Calculated properties

compound & space group & case & theory & result \\
\hline
O$_{8}$PtSSe & Cm & +1.6% biaxial strain in the (010) plane, other dimensions held & rev-vdW-DF2 & E$_{strain}$ 1.601 meV per atom; average in-plane stress (tensile positive) 0.963 GPa \\
Cu2Sb-type MnAlGe & P4/nmm & +2% uniaxial strain along [001], other dimensions held & SevenNet-0 (machine-learned potential) & E$_{strain}$ 4.171 meV per atom; uniaxial stress (tension positive) 4.374 GPa \\